## Ni$_4$PdIrGe$_4$Si$_2$ (No. 107), +2.4% biaxial strain in (100), no Poisson relaxation
hybrid DFT (HSE06) results
computed band gap: 0.00 eV

## WCo$_2$Si$_3$ (No. 115), ε$_{biax}$ = +1.6% in the (001) plane
SOGGA results
mean atomic volume: 13.5 Å^3/atom